At the rev-vdW-DF2 level, a parallel bilayer of boron phosphide on WS2 in AbA Ca stacking (site order bottom to top, uppercase = anion, coherently strained layers) (remark: not checked against measurements; sensitive to the choice of valence shells) shows an energy relative to AbA Bc stacking of 41.08 meV per unit cell and a van der Waals gap (distance between facing atomic planes) of 3.554 Å.